DFT results

Calculations on CaMgCd$_{2}$Cl$_{8}$ in P2/m (+2.25% shear deformation between [010] and [100]) with PBE+D3(BJ) (remark: doubtful) yield a hole mass (harmonic mean over directions) of 1.642 m_e.